## sodium hydroselenide [#40]
MGGAC results
me*: 0.43 m_e

## Nb2Mn [#140]
WC results
net magnetization: 0.26 μB/atom